Simulation summary

gaseous Cr(CO)5(CNMe), name: pentacarbonyl(methyl isocyanide)chromium by G0W0@ωB97X-D3(BJ)//ωB97X-D3(BJ) (remark: not checked against measurements) → binding energy of occupied level 1, counted from the highest, with levels of like energy grouped 7.4 eV, binding energy of occupied level 2, counted from the highest, with levels of like energy grouped 7.6 eV, binding energy of occupied level 3, counted from the highest, with levels of like energy grouped 12.9 eV, binding energy of occupied level 4, counted from the highest, with levels of like energy grouped 13.1 eV, binding energy of occupied level 5, counted from the highest, with levels of like energy grouped 13.7 eV, binding energy of occupied level 6, counted from the highest, with levels of like energy grouped 14.0 eV
gaseous Zn(OH)(dmap), name: (1-dimethylamino-2-propoxo)(hydroxo)zinc by G0W0@ωB97X-D3(BJ)//ωB97X-D3(BJ) → binding energy of occupied level 1, counted from the highest, with levels of like energy grouped 9.1 eV